Computed values

Compound & Space group & System & Theory & Remark & Average electron effective mass [m_e] \\
\hline
NaLaSn$_{2}$O$_{6}$ & P4/mmm, tetragonal & - & PBEsol & - & 0.22 \\
2H-WSe2 & P63/mmc & - & LDA & - & 0.43 \\
BaSrZn$_{2}$N$_{2}$F$_{2}$ & P4mm, tetragonal & 1 + 1 superlattice & PBE & - & 0.29 \\
ordered Ga$_{0.5}$Al$_{0.5}$P & P-4m2, tetragonal & - & PBEsol & doubtful & 0.41 \\
paraelectric LiNbO3 & R-3c & - & PW91 & doubtful & 0.57 \\
paraelectric LiTaO$_{3}$ & - & - & r2SCAN & doubtful & 0.65 \\
BaSrTiSnO6 & P4/mmm & 2 + 2 superlattice & PBEsol+U & - & 0.69 \\
Cs2Sn2IBr4Cl & P4/mmm & 1 + 1 superlattice & MS2 & - & 0.13 \\
rhombohedral Mo2TeSSe2 & R3m, rhombohedral & 1 + 1 superlattice & PBE+D3(BJ) & - & 0.69 \\
Pb$_{2}$Sn$_{2}$S$_{2}$TeSe & Pm, monoclinic & 1 + 1 superlattice & PBE & doubtful: the gap is so narrow that the bands may be inverted & 0.29 \\
Mg$_{3}$Zn$_{3}$S$_{2}$Se$_{4}$ & P-4m2, tetragonal & 1 + 1 superlattice & r2SCAN & - & 0.19 \\
MgZnPI & Pc, monoclinic & 2 + 2 superlattice & PBEsol & - & 0.18 \\
CsSnClIBr & Pmmm, orthorhombic & 1 + 1 superlattice & PBEsol & - & 0.69 \\
ordered AlP$_{0.5}$As$_{0.5}$ & P-4m2, tetragonal & - & PBEsol & - & 0.29 \\
CsSnIBr2 & P4/mmm & - & MS2 & - & 0.07 \\
ScGaInN$_{3}$ & Pc, monoclinic & 2 + 2 superlattice & PBE & doubtful: the cell isn't fully relaxed & 0.21 \\